Relaxed structures from a DFT study of the aqueous equilibrium [Ce(H2O)8]³⁺ + C6H5O3⁻ ⇌ [Ce(C6H5O3)(H2O)6]²⁺ + 2 H2O; ligand, in any protonation state: maltolate

They can include metastable forms and fragments. Learned potentials proposed many of the starting structures.

A dissolved species (6 C, 1 Ce, 19 H and 10 O atoms, charge +2, doublet), relaxed in B3LYP-D4 in a continuum of water:
36
pbc="F F F"
Ce 1.248 0.264 -0.288
C -3.598 -2.115 -0.362
C -3.141 -0.94 0.426
O -4.111 -0.408 1.217
C -3.889 0.648 1.998
C -2.674 1.262 2.055
C -1.603 0.764 1.256
O -0.431 1.27 1.241
C -1.87 -0.389 0.407
O -0.883 -0.843 -0.331
H -2.769 -2.519 -0.955
H -3.979 -2.906 0.306
H -4.419 -1.833 -1.043
H -4.773 0.944 2.564
H -2.527 2.124 2.707
O 2.288 2.675 -0.521
O -0.293 1.817 -1.805
O 2.274 0.509 -2.715
O 1.242 -2.014 -1.634
O 1.446 -1.63 1.522
O 3.766 -0.556 -0.289
O 2.491 0.989 1.946
H 3.212 2.765 -0.242
H 2.248 3.076 -1.403
H -0.241 1.579 -2.745
H -1.235 1.743 -1.584
H 1.914 -0.154 -3.326
H 2.162 1.36 -3.166
H 1.914 -2.662 -1.368
H 0.391 -2.399 -1.363
H 1.7 -1.199 2.354
H 0.602 -2.07 1.707
H 3.964 -1.265 0.343
H 4.093 -0.878 -1.144
H 3.418 1.254 1.838
H 2.064 1.736 2.395

A dissolved species (6 C, 1 Ce, 17 H and 9 O atoms, charge +2, doublet), relaxed in B3LYP-D4 in a continuum of water:
33
pbc="F F F"
Ce -1.317 -0.404 0.121
C 3.62 -0.08 -1.945
C 3.068 0.583 -0.734
O 3.969 1.374 -0.093
C 3.66 2.052 1.012
C 2.418 1.998 1.57
C 1.416 1.192 0.954
O 0.224 1.078 1.393
C 1.779 0.457 -0.248
O 0.845 -0.289 -0.803
H 4.48 -0.718 -1.68
H 2.851 -0.699 -2.422
H 3.975 0.672 -2.67
H 4.499 2.633 1.396
H 2.198 2.566 2.474
O -3.736 -1.448 0.306
O -1.965 1.984 -0.651
O -2.251 -0.462 -2.327
O -0.469 -1.941 2.007
O -1.065 -2.845 -0.823
O -2.551 0.571 2.211
H -2.229 0.382 -2.804
H -2.871 2.111 -0.975
H -3.946 -1.939 1.116
H -2.094 1.33 2.606
H -0.501 -1.587 2.91
H -1.785 -3.174 -1.385
H -1.801 -1.095 -2.91
H -4.004 -2.031 -0.422
H -3.464 0.868 2.067
H -0.257 -2.975 -1.344
H -1.841 2.663 0.032
H -0.855 -2.829 2.061

A dissolved species (6 C, 1 Ce, 21 H and 11 O atoms, charge +2, doublet), relaxed in B3LYP-D4 in a continuum of water:
39
pbc="F F F"
Ce -1.479 0.029 0.777
C 4.822 0.99 -1.012
C 3.719 0.037 -1.321
O 4.056 -0.941 -2.197
C 3.179 -1.873 -2.571
C 1.907 -1.891 -2.088
C 1.472 -0.898 -1.154
O 0.29 -0.905 -0.682
C 2.446 0.119 -0.772
O 2.128 1.078 0.07
H 5.735 0.71 -1.555
H 4.539 2.018 -1.292
H 5.036 0.998 0.069
H 3.599 -2.585 -3.282
H 1.215 -2.669 -2.413
O -3.243 1.771 -0.09
O -3.921 -0.935 1.01
O -1.574 2.081 2.421
O -0.271 2.065 -0.273
O 0.731 0.115 2.049
O -1.388 -2.58 0.88
O -2.308 -0.757 -1.601
O -1.907 -0.764 3.234
H -3.822 1.495 -0.818
H -2.842 2.604 -0.384
H -4.537 -0.353 1.483
H -4.331 -1.08 0.142
H -1.157 2.835 1.972
H -2.47 2.384 2.638
H 0.689 1.757 -0.228
H -0.467 2.187 -1.214
H 1.359 0.505 1.36
H 0.747 0.714 2.81
H -2.251 -3.023 0.879
H -0.927 -2.902 0.089
H -2.654 -0.061 -2.181
H -1.447 -1.008 -1.981
H -1.924 -0.039 3.878
H -2.752 -1.228 3.349

A dissolved species (6 C, 1 Ce, 19 H and 10 O atoms, charge +2, doublet), relaxed in B3LYP-D4 in a continuum of water:
36
pbc="F F F"
Ce 1.217 0.177 -0.36
C -3.729 -1.959 -0.389
C -3.192 -0.861 0.457
O -4.113 -0.339 1.311
C -3.822 0.656 2.148
C -2.581 1.215 2.2
C -1.558 0.725 1.334
O -0.37 1.186 1.306
C -1.899 -0.367 0.431
O -0.953 -0.816 -0.362
H -4.116 -2.78 0.238
H -4.562 -1.597 -1.014
H -2.941 -2.353 -1.043
H -4.674 0.951 2.761
H -2.376 2.03 2.896
O 2.221 2.601 -0.613
O -0.359 1.754 -1.791
O 2.258 0.391 -2.776
O 1.368 -2.12 -1.628
O 1.422 -1.697 1.473
O 3.787 -0.434 -0.221
O 2.364 1.002 1.913
H 3.13 2.709 -0.293
H 2.211 3.005 -1.494
H -0.029 1.933 -2.685
H -1.212 1.309 -1.922
H 1.835 -0.156 -3.458
H 2.283 1.286 -3.148
H 2.258 -2.5 -1.702
H 0.83 -2.815 -1.217
H 1.697 -1.257 2.294
H 0.572 -2.116 1.681
H 4.031 -1.023 0.51
H 4.142 -0.859 -1.017
H 3.155 1.554 1.823
H 1.707 1.564 2.356

A dissolved species (6 C, 1 Ce, 15 H and 8 O atoms, charge +2, doublet), relaxed in B3LYP-D4 in a continuum of water:
30
pbc="F F F"
Ce -0.161 0.762 1.762
C 1.528 0.587 -2.4
C 0.913 -0.739 -2.117
O 0.636 -1.47 -3.226
C 0.068 -2.676 -3.136
C -0.265 -3.229 -1.941
C -0.018 -2.521 -0.714
O -0.336 -2.995 0.415
C 0.622 -1.215 -0.853
O 0.893 -0.495 0.222
H 0.771 1.389 -2.345
H 2.304 0.817 -1.656
H 1.97 0.599 -3.405
H -0.088 -3.138 -4.111
H -0.732 -4.215 -1.912
O 1.743 1.429 3.328
O 0.84 2.795 0.56
O -1.964 0.562 -0.04
O -2.114 2.23 2.543
O -0.712 -1.534 2.561
H -0.566 -2.124 1.756
H -2.664 2.698 1.894
H 1.084 2.654 -0.369
H 2.087 2.337 3.294
H -2.595 1.284 -0.194
H 0.346 3.631 0.575
H 1.691 1.203 4.271
H -1.713 0.239 -0.92
H -1.603 -1.727 2.894
H -1.965 2.863 3.264

A dissolved species (6 C, 1 Ce, 15 H and 8 O atoms, charge +2, doublet), relaxed in B3LYP-D4 in a continuum of water:
30
pbc="F F F"
Ce -0.228 0.834 1.778
C 1.517 0.613 -2.351
C 0.93 -0.725 -2.063
O 0.71 -1.485 -3.165
C 0.176 -2.707 -3.067
C -0.179 -3.245 -1.872
C 0.005 -2.504 -0.653
O -0.339 -2.962 0.475
C 0.614 -1.185 -0.8
O 0.837 -0.439 0.268
H 0.745 1.4 -2.288
H 2.296 0.859 -1.614
H 1.951 0.633 -3.36
H 0.066 -3.193 -4.037
H -0.618 -4.244 -1.838
O 1.868 1.277 3.155
O 0.758 2.865 0.565
O -1.993 0.604 -0.066
O -2.235 2.319 2.43
O -0.788 -1.462 2.583
H -0.614 -2.063 1.793
H -2.741 2.765 1.731
H 1.103 2.682 -0.324
H 1.986 2.149 3.567
H -2.629 1.319 -0.227
H 0.191 3.647 0.467
H 2.124 0.631 3.833
H -1.715 0.295 -0.944
H -1.684 -1.66 2.898
H -2.114 2.983 3.128

A dissolved species (6 C, 1 Ce, 15 H and 8 O atoms, charge +2, doublet), relaxed in B3LYP-D4 in a continuum of water:
30
pbc="F F F"
Ce -0.58 0.739 1.657
C 1.459 0.537 -2.535
C 1.041 -0.859 -2.227
O 1.25 -1.748 -3.229
C 0.922 -3.036 -3.088
C 0.367 -3.519 -1.946
C 0.109 -2.647 -0.833
O -0.411 -3.061 0.245
C 0.486 -1.25 -1.025
O 0.298 -0.373 -0.06
H 0.603 1.226 -2.446
H 2.225 0.88 -1.82
H 1.866 0.602 -3.553
H 1.151 -3.625 -3.977
H 0.114 -4.578 -1.874
O 1.528 1.203 3.011
O 0.458 2.752 0.444
O -2.68 1.208 0.307
O -1.575 2.569 3.216
O -0.988 -1.619 2.356
H -0.784 -2.182 1.543
H -2.392 3.024 2.955
H 0.677 2.604 -0.49
H 1.916 2.091 2.951
H -3.122 2.067 0.413
H 0 3.607 0.474
H 1.543 0.973 3.954
H -2.646 1.048 -0.65
H -1.855 -1.9 2.688
H -0.983 3.268 3.538

A dissolved species (6 C, 1 Ce, 19 H and 10 O atoms, charge +2, doublet), relaxed in B3LYP-D4 in a continuum of water:
36
pbc="F F F"
Ce 1.238 -0.706 -0.284
C -1.376 2.296 2.55
C -2.24 1.774 1.456
O -3.514 2.233 1.471
C -4.402 1.849 0.552
C -4.075 0.984 -0.445
C -2.747 0.452 -0.539
O -2.399 -0.353 -1.464
C -1.806 0.884 0.487
O -0.568 0.445 0.495
H -1.062 1.48 3.221
H -0.456 2.741 2.135
H -1.911 3.054 3.136
H -5.382 2.303 0.7
H -4.828 0.694 -1.179
O 3.781 -1.362 0.115
O 2.756 1.155 -1.28
O -0.715 -2.342 -0.688
O 2.156 0.636 1.775
O 2.024 -2.294 -2.193
O 0.096 0.236 -2.411
O 1.235 -2.343 1.716
H 1.009 -3.27 1.535
H 1.577 1.377 2.014
H 3.922 -2.243 0.496
H 3.711 1.056 -1.14
H 0.288 -0.22 -3.245
H -0.598 -2.987 -1.402
H 2.959 -2.25 -2.446
H 3.046 1.015 1.71
H -1.417 -1.712 -0.998
H 2.65 1.338 -2.227
H 1.529 -2.262 -3.027
H 4.351 -1.334 -0.67
H 2.023 -2.373 2.281
H -0.854 0.048 -2.207

A dissolved species (6 C, 1 Ce, 15 H and 8 O atoms, charge +2, doublet), relaxed in B3LYP-D4 in a continuum of water:
30
pbc="F F F"
Ce -0.927 -0.246 1.155
C 1.297 -1.078 -3.639
C 1.579 -0.006 -2.649
O 2.546 0.861 -3.049
C 2.935 1.889 -2.297
C 2.39 2.138 -1.074
C 1.369 1.273 -0.582
O 0.794 1.415 0.55
C 0.959 0.161 -1.424
O 0.01 -0.626 -0.958
H 0.531 -1.76 -3.251
H 2.212 -1.654 -3.857
H 0.941 -0.646 -4.589
H 3.719 2.482 -2.771
H 2.733 2.989 -0.483
O -2.982 -1.277 -0.016
O -2.39 1.814 0.858
O 0.684 -2.081 1.916
O -2.496 -1.235 3.011
O -0.188 0.801 3.401
H -2.013 2.68 1.082
H 0.495 -2.573 2.731
H -3.03 -2.011 2.777
H 0.391 1.576 3.329
H -3.391 -2.063 0.38
H -2.093 -1.451 3.867
H -2.873 -1.488 -0.957
H -3.281 1.809 1.246
H 0.962 -2.748 1.267
H -0.884 1.056 4.027

A dissolved species (6 C, 1 Ce, 13 H and 7 O atoms, charge +2, doublet), relaxed in B3LYP-D4 in a continuum of water:
27
pbc="F F F"
Ce -1.082 0.9 1.188
C 3.323 -0.869 -1.219
C 1.905 -1.025 -1.636
O 1.75 -1.732 -2.785
C 0.551 -1.978 -3.314
C -0.601 -1.541 -2.732
C -0.522 -0.797 -1.519
O -1.534 -0.349 -0.879
C 0.798 -0.53 -0.974
O 0.848 0.175 0.141
H 3.898 -0.331 -1.991
H 3.794 -1.856 -1.079
H 3.381 -0.309 -0.278
H 0.612 -2.554 -4.238
H -1.566 -1.763 -3.19
O -1.099 -1.22 2.621
O 0.477 1.719 3.061
O -3.634 0.657 1.259
O -0.853 3.343 0.493
H -1.679 -1.241 3.4
H -4.169 1.367 1.651
H 0.105 2.31 3.736
H 0.043 3.713 0.442
H -1.388 4.018 0.942
H 0.968 1.042 3.554
H -4.077 0.427 0.426
H -0.247 -1.576 2.921

A dissolved species (6 C, 1 Ce, 19 H and 10 O atoms, charge +2, doublet), relaxed in B3LYP-D4 in a continuum of water:
36
pbc="F F F"
Ce -0.264 -1.035 -0.811
C -1.323 3.386 2.065
C -0.007 2.741 1.814
O 1.036 3.4 2.389
C 2.293 2.974 2.273
C 2.616 1.853 1.569
C 1.579 1.106 0.934
O 1.777 0.05 0.25
C 0.212 1.589 1.079
O -0.739 0.895 0.495
H -1.333 4.416 1.673
H -1.531 3.44 3.147
H -2.123 2.814 1.579
H 3.003 3.618 2.794
H 3.656 1.536 1.494
O 0.301 -2.201 1.478
O -0.723 -3.672 -0.895
O 1.965 -2.274 -1.395
O -2.17 0.236 -2.119
O -2.552 -1.583 0.343
O 0.815 0.749 -2.412
O -0.556 -1.959 -3.282
H -0.722 -4.085 -0.017
H 0.915 -1.646 1.984
H 0.819 0.54 -3.359
H -0.582 -1.288 -3.981
H -2.875 -0.861 0.904
H 2.687 -1.925 -0.849
H -2.452 1.028 -1.635
H 1.949 -3.229 -1.22
H 0.14 -2.577 -3.553
H -2.552 -2.368 0.913
H -2.98 -0.283 -2.244
H -1.569 -3.931 -1.293
H 1.746 0.891 -2.177
H -0.456 -2.346 2.067

A dissolved species (6 C, 1 Ce, 17 H and 9 O atoms, charge +2, doublet), relaxed in B3LYP-D4 in a continuum of water:
33
pbc="F F F"
Ce 0.814 1.166 -0.14
C -0.717 -3.928 -0.73
C -1.364 -2.852 0.066
O -2.458 -3.272 0.756
C -3.166 -2.451 1.531
C -2.838 -1.138 1.686
C -1.699 -0.621 0.999
O -1.298 0.586 1.087
C -0.95 -1.535 0.149
O 0.093 -1.045 -0.488
H 0.153 -3.531 -1.267
H -1.426 -4.351 -1.462
H -0.387 -4.75 -0.073
H -4.01 -2.951 2.009
H -3.439 -0.496 2.331
O 1.261 0.802 -2.692
O 2.384 3.178 -0.786
O -0.935 2.495 -1.51
O 3.228 0.187 -0.258
O 0.144 3.214 1.341
O 1.56 0.441 2.233
H 3.183 2.942 -1.284
H 1.913 1.385 -3.112
H -1.228 2.071 -2.333
H 0.095 4.069 0.884
H 2.322 0.897 2.624
H 3.543 0.001 -1.157
H -1.749 2.72 -1.033
H 1.977 3.901 -1.291
H 1.514 -0.097 -2.955
H 0.854 0.507 2.895
H 3.358 -0.64 0.234
H -0.731 3.093 1.744

A dissolved species (6 C, 1 Ce, 21 H and 11 O atoms, charge +2, doublet), relaxed in B3LYP-D4 in a continuum of water:
39
pbc="F F F"
Ce -0.019 -1.266 0.757
C -0.756 1.514 -3.228
C -0.067 2.328 -2.188
O 0.077 3.637 -2.505
C 0.674 4.492 -1.673
C 1.156 4.095 -0.464
C 1.038 2.73 -0.047
O 1.456 2.332 1.09
C 0.407 1.813 -0.99
O 0.282 0.537 -0.717
H -1.15 2.159 -4.024
H -1.585 0.942 -2.782
H -0.062 0.782 -3.676
H 0.718 5.506 -2.072
H 1.634 4.823 0.194
O -0.994 -3.709 0.542
O 1.915 -2.835 -0.03
O -0.162 -1.928 -1.846
O -0.51 0.811 2.208
O 2.291 -0.206 1.4
O -2.45 -0.744 -0.1
O -1.81 -1.744 2.655
O 1.053 -2.394 2.869
H -2.389 -2.509 2.515
H -2.433 -0.13 -0.852
H 2.095 0.756 1.24
H -1.962 -3.769 0.523
H 1.799 -1.845 3.161
H -1.049 -2.185 -2.143
H 2.127 -3.582 0.551
H -0.411 0.705 3.166
H 1.682 -3.23 -0.886
H -0.068 -0.991 -2.098
H 2.975 -0.445 0.756
H -2.41 -1.002 2.828
H 0.429 -2.399 3.613
H -3.009 -0.314 0.565
H 0.184 1.459 1.929
H -0.696 -4.194 -0.244

A dissolved species (6 C, 1 Ce, 15 H and 8 O atoms, charge +2, doublet), relaxed in B3LYP-D4 in a continuum of water:
30
pbc="F F F"
Ce 1.155 -0.884 -0.433
C -3.771 0.838 0.801
C -2.49 1.592 0.787
O -2.626 2.899 1.131
C -1.59 3.736 1.174
C -0.323 3.333 0.873
C -0.098 1.976 0.502
O 1.048 1.497 0.199
C -1.245 1.083 0.463
O -1.021 -0.168 0.117
H -3.596 -0.212 0.54
H -4.237 0.886 1.799
H -4.484 1.271 0.08
H -1.878 4.745 1.468
H 0.503 4.044 0.917
O 2.538 -2.714 -1.72
O -0.066 -3.1 0.095
O 3.425 0.161 -1.041
O 0.113 -0.929 -2.759
O 1.924 -1.406 1.939
H 2.677 -0.916 2.309
H 3.373 -2.993 -1.311
H -0.856 -0.943 -2.824
H -1.026 -3.023 0.213
H 4.205 -0.408 -1.138
H 2.063 -2.332 2.193
H 2.066 -3.538 -1.919
H 0.061 -3.847 -0.511
H 0.429 -1.588 -3.398
H 3.727 0.941 -0.549

A dissolved species (6 C, 1 Ce, 19 H and 10 O atoms, charge +2, doublet), relaxed in B3LYP-D4 in a continuum of water:
36
pbc="F F F"
Ce -1.25 -0.488 -0.182
C 4.13 -0.23 -0.08
C 3.144 0.785 0.375
O 3.721 1.924 0.848
C 2.999 2.948 1.302
C 1.637 2.921 1.32
C 0.955 1.763 0.839
O -0.313 1.641 0.808
C 1.767 0.655 0.352
O 1.135 -0.41 -0.085
H 4.768 0.177 -0.883
H 3.61 -1.119 -0.458
H 4.792 -0.532 0.749
H 3.618 3.779 1.642
H 1.078 3.778 1.697
O -0.921 1.287 -2.091
O -0.422 -2.875 0.574
O -3.315 -1.946 0.629
O -0.3 -1.661 -2.352
O -1.259 -0.632 2.445
O -3.147 1.174 0.501
O -3.121 -0.824 -2.027
H -0.258 1.96 -1.869
H -2.993 -0.285 -2.824
H -3.233 -2.254 1.545
H 0.64 -1.872 -2.235
H -3.885 1.242 -0.124
H -0.734 0.104 2.798
H -0.903 -3.626 0.192
H -0.72 -2.501 -2.596
H -4.02 -0.617 -1.726
H -2.807 2.079 0.596
H -0.59 0.866 -2.901
H -3.501 -2.744 0.11
H 0.51 -3.032 0.355
H -0.809 -1.435 2.753

A dissolved species (6 C, 1 Ce, 21 H and 11 O atoms, charge +2, doublet), relaxed in B3LYP-D4 in a continuum of water:
39
pbc="F F F"
Ce -1.529 -0.545 0.397
C 4.021 2.865 -0.738
C 3.497 1.483 -0.921
O 4.356 0.638 -1.54
C 4.037 -0.635 -1.774
C 2.835 -1.149 -1.396
C 1.872 -0.324 -0.734
O 0.743 -0.787 -0.364
C 2.24 1.067 -0.499
O 1.413 1.897 0.096
H 5.032 2.953 -1.157
H 4.052 3.13 0.332
H 3.363 3.599 -1.232
H 4.831 -1.182 -2.282
H 2.604 -2.195 -1.599
O -3.789 0.429 -0.554
O -2.995 0.585 2.29
O -0.939 -1.837 2.592
O -3.562 -2.125 0.97
O -1.041 -3.108 -0.122
O -1.779 -1.028 -2.169
O -1.047 1.689 -0.782
O 0.011 0.791 2.007
H -4.307 0.843 0.155
H -3.668 1.125 -1.219
H -2.792 0.218 3.165
H -2.854 1.541 2.383
H -0.701 -2.763 2.428
H -0.139 -1.423 2.956
H -4.269 -1.668 1.452
H -3.324 -2.881 1.528
H -1.626 -3.501 -0.789
H -0.158 -3.113 -0.525
H -0.982 -1.437 -2.541
H -1.911 -0.219 -2.689
H -1.57 2.446 -0.479
H -0.096 1.873 -0.504
H -0.442 1.485 2.508
H 0.614 1.263 1.352

A dissolved species (6 C, 1 Ce, 19 H and 10 O atoms, charge +2, doublet), relaxed in B3LYP-D4 in a continuum of water:
36
pbc="F F F"
Ce 1.449 0.227 -0.985
C -3.069 0.606 3.702
C -2.821 -0.191 2.469
O -3.815 -1.056 2.153
C -3.742 -1.84 1.078
C -2.667 -1.808 0.244
C -1.575 -0.922 0.505
O -0.559 -0.875 -0.266
C -1.676 -0.078 1.69
O -0.72 0.764 2.013
H -4.043 0.347 4.138
H -2.28 0.422 4.449
H -3.052 1.685 3.477
H -4.617 -2.479 0.961
H -2.638 -2.461 -0.629
O 3.859 0.906 -0.352
O 2.174 -2.236 -0.687
O -0.299 0.508 -2.875
O 2.835 -0.526 -3.074
O 2.106 2.314 -2.42
O 0.213 2.196 0.044
O 1.734 0.003 1.549
H 4.543 0.769 -1.027
H 4.216 0.518 0.463
H 1.46 -2.851 -0.455
H 2.654 -2.66 -1.416
H -1.002 -0.16 -2.871
H 0.022 0.543 -3.79
H 2.494 -1.282 -3.576
H 2.922 0.193 -3.721
H 2.556 3.016 -1.924
H 1.362 2.753 -2.861
H -0.261 1.745 0.813
H -0.474 2.597 -0.509
H 1.918 -0.9 1.847
H 0.792 0.213 1.845

A dissolved species (6 C, 1 Ce, 21 H and 11 O atoms, charge +2, doublet), relaxed in B3LYP-D4 in a continuum of water:
39
pbc="F F F"
Ce -1.489 -0.526 0.524
C 3.933 2.863 -0.819
C 3.432 1.468 -0.957
O 4.257 0.645 -1.649
C 3.951 -0.635 -1.857
C 2.796 -1.178 -1.386
C 1.87 -0.377 -0.647
O 0.781 -0.864 -0.198
C 2.228 1.019 -0.429
O 1.438 1.827 0.243
H 4.897 2.979 -1.332
H 4.058 3.128 0.244
H 3.211 3.58 -1.245
H 4.714 -1.163 -2.429
H 2.574 -2.229 -1.574
O -3.855 -0.134 -0.577
O -2.874 1.105 2.051
O -0.506 -2.126 2.367
O -3.401 -1.833 1.82
O -1.684 -2.963 -0.418
O -1.478 -0.568 -2.145
O -1.047 1.772 -0.58
O 0.061 0.719 2.171
H -4.384 0.587 -0.201
H -3.788 0.061 -1.525
H -2.815 2.042 1.808
H -3.824 0.914 2.1
H -0.141 -2.964 2.043
H 0.244 -1.657 2.769
H -4.059 -2.257 1.247
H -3.04 -2.548 2.367
H -0.883 -3.284 -0.863
H -1.882 -3.63 0.259
H -0.777 -1.133 -2.506
H -1.205 0.34 -2.359
H -1.533 2.516 -0.195
H -0.081 1.904 -0.322
H -0.369 1.418 2.685
H 0.669 1.184 1.513

A dissolved species (6 C, 1 Ce, 17 H and 9 O atoms, charge +2, doublet), relaxed in B3LYP-D4 in a continuum of water:
33
pbc="F F F"
Ce -1.325 -0.405 0.13
C 3.593 -0.063 -1.979
C 3.054 0.586 -0.755
O 3.966 1.357 -0.105
C 3.67 2.018 1.013
C 2.43 1.966 1.577
C 1.417 1.18 0.953
O 0.227 1.067 1.398
C 1.767 0.463 -0.264
O 0.824 -0.266 -0.824
H 4.439 -0.724 -1.728
H 2.812 -0.656 -2.469
H 3.964 0.696 -2.689
H 4.516 2.584 1.402
H 2.221 2.52 2.493
O -3.781 -1.372 0.282
O -1.993 1.976 -0.644
O -2.23 -0.503 -2.332
O -0.423 -1.94 1.997
O -1.112 -2.871 -0.765
O -2.547 0.566 2.225
H -2.27 0.348 -2.797
H -2.828 2.066 -1.13
H -4.022 -1.837 1.099
H -2.076 1.312 2.631
H -0.328 -1.539 2.876
H -1.625 -3.077 -1.562
H -1.72 -1.086 -2.917
H -4.042 -1.97 -0.436
H -3.454 0.881 2.086
H -0.2 -3.124 -0.98
H -2.04 2.632 0.069
H -0.883 -2.782 2.145

A dissolved species (6 C, 1 Ce, 17 H and 9 O atoms, charge +2, doublet), relaxed in B3LYP-D4 in a continuum of water:
33
pbc="F F F"
Ce -1.321 -0.406 0.12
C 3.616 -0.07 -1.943
C 3.063 0.586 -0.73
O 3.967 1.367 -0.079
C 3.658 2.037 1.031
C 2.415 1.984 1.585
C 1.41 1.187 0.961
O 0.218 1.072 1.398
C 1.773 0.463 -0.248
O 0.837 -0.273 -0.812
H 4.472 -0.715 -1.68
H 2.846 -0.682 -2.427
H 3.977 0.684 -2.662
H 4.499 2.611 1.422
H 2.195 2.545 2.494
O -3.748 -1.435 0.28
O -1.977 1.985 -0.637
O -2.242 -0.434 -2.338
O -0.422 -1.947 1.984
O -1.099 -2.843 -0.834
O -2.564 0.537 2.218
H -2.159 0.403 -2.822
H -2.859 2.097 -1.025
H -3.976 -1.9 1.101
H -2.109 1.289 2.629
H -0.373 -1.562 2.873
H -1.789 -3.128 -1.454
H -1.814 -1.096 -2.904
H -3.997 -2.043 -0.433
H -3.476 0.837 2.073
H -0.261 -3.001 -1.297
H -1.914 2.66 0.057
H -0.847 -2.811 2.099

A dissolved species (6 C, 1 Ce, 19 H and 10 O atoms, charge +2, doublet), relaxed in B3LYP-D4 in a continuum of water:
36
pbc="F F F"
Ce 1.256 -0.688 -0.284
C -1.371 2.304 2.541
C -2.236 1.776 1.45
O -3.509 2.238 1.461
C -4.397 1.849 0.544
C -4.071 0.978 -0.448
C -2.744 0.443 -0.538
O -2.395 -0.367 -1.458
C -1.803 0.879 0.487
O -0.567 0.437 0.498
H -1.068 1.493 3.224
H -0.446 2.736 2.125
H -1.901 3.074 3.116
H -5.377 2.306 0.689
H -4.824 0.686 -1.181
O 3.756 -1.402 0.167
O 2.788 1.137 -1.306
O -0.689 -2.349 -0.689
O 2.139 0.673 1.768
O 2.031 -2.269 -2.202
O 0.098 0.239 -2.407
O 1.228 -2.327 1.725
H 0.932 -3.233 1.545
H 1.559 1.423 1.979
H 3.842 -2.279 0.574
H 3.734 1.096 -1.093
H 0.291 -0.216 -3.241
H -0.581 -2.997 -1.401
H 2.938 -2.145 -2.524
H 3.033 1.044 1.717
H -1.396 -1.722 -0.993
H 2.745 1.275 -2.266
H 1.476 -2.287 -2.998
H 4.331 -1.43 -0.614
H 2.049 -2.419 2.235
H -0.852 0.044 -2.202

A dissolved species (6 C, 1 Ce, 19 H and 10 O atoms, charge +2, doublet), relaxed in B3LYP-D4 in a continuum of water:
36
pbc="F F F"
Ce 1.257 -0.683 -0.285
C -1.385 2.286 2.559
C -2.244 1.76 1.463
O -3.521 2.213 1.477
C -4.406 1.822 0.558
C -4.073 0.958 -0.438
C -2.743 0.433 -0.53
O -2.389 -0.37 -1.455
C -1.805 0.871 0.497
O -0.566 0.436 0.506
H -1.095 1.476 3.25
H -0.452 2.707 2.149
H -1.914 3.064 3.126
H -5.389 2.272 0.704
H -4.824 0.664 -1.173
O 3.764 -1.396 0.112
O 2.779 1.15 -1.308
O -0.678 -2.347 -0.695
O 2.17 0.644 1.779
O 2 -2.26 -2.223
O 0.094 0.267 -2.397
O 1.236 -2.323 1.725
H 1.083 -3.262 1.53
H 1.587 1.382 2.019
H 3.874 -2.267 0.525
H 3.734 1.075 -1.155
H 0.294 -0.169 -3.24
H -0.56 -2.989 -1.412
H 2.898 -2.122 -2.563
H 3.058 1.03 1.709
H -1.387 -1.723 -0.999
H 2.681 1.333 -2.256
H 1.428 -2.271 -3.007
H 4.338 -1.412 -0.67
H 2.006 -2.304 2.314
H -0.853 0.056 -2.196

A dissolved species with 12 outer waters (6 C, 1 Ce, 43 H and 22 O atoms, charge +2, doublet), relaxed in B3LYP-D4 in a continuum of water:
72
pbc="F F F"
Ce -0.214 0.58 1.009
C -5.098 -1.807 0.577
C -4.732 -0.526 1.237
O -5.774 0.086 1.857
C -5.63 1.243 2.505
C -4.432 1.885 2.586
C -3.287 1.303 1.964
O -2.123 1.82 1.987
C -3.474 0.041 1.272
O -2.41 -0.497 0.693
H -4.295 -2.13 -0.095
H -5.265 -2.599 1.328
H -6.029 -1.689 0.001
H -6.565 1.595 2.944
H -4.353 2.831 3.123
O 0.582 3.05 0.811
O -0.514 1.33 -1.434
O 2.032 0.56 -2.144
O 0.17 -1.56 -0.648
O 0.305 -1.556 2.427
O 2.365 0.409 0.561
O 0.708 1.432 3.272
H 1.47 3.137 1.214
H 0.649 3.428 -0.098
H 0.286 0.942 -1.861
H -1.307 0.853 -1.785
H 2.241 -0.16 -2.757
H 2.371 1.387 -2.568
H 1.066 -1.956 -0.735
H -0.375 -2.254 -0.216
H 1.22 -1.835 2.159
H -0.302 -2.254 2.096
H 2.657 -0.472 0.903
H 2.414 0.383 -0.425
H 1.605 1.805 3.153
H 0.761 0.756 3.987
O 4.887 -2.769 3.248
H 5.117 -3.712 3.228
H 5.72 -2.313 3.047
O 2.613 -2.855 -1.038
H 3.261 -2.425 -1.619
H 2.518 -3.756 -1.386
O -1.562 -2.979 0.976
H -2.181 -3.721 0.92
H -2.091 -2.141 0.886
O 1.628 2.091 -5.693
H 2.204 1.464 -6.157
H 0.866 1.55 -5.363
O 0.506 -0.689 5.008
H 0.411 -1.187 4.161
H 1.305 -1.046 5.425
O 2.627 2.932 -3.326
H 3.516 3.311 -3.399
H 2.345 2.695 -4.25
O -2.749 -0.132 -2.022
H -2.677 -0.405 -1.076
H -2.258 -0.812 -2.525
O -0.575 0.796 -4.71
H -0.532 -0.057 -4.218
H -0.934 1.425 -4.066
O -0.669 -1.57 -3.262
H -0.303 -1.604 -2.343
H -0.547 -2.456 -3.635
O 0.448 3.892 -1.829
H -0.079 3.064 -1.869
H 1.256 3.673 -2.343
O 2.994 2.528 2.125
H 3.029 1.756 1.511
H 3.902 2.843 2.241
O 2.821 -2.066 1.585
H 3.586 -2.347 2.141
H 2.877 -2.544 0.73
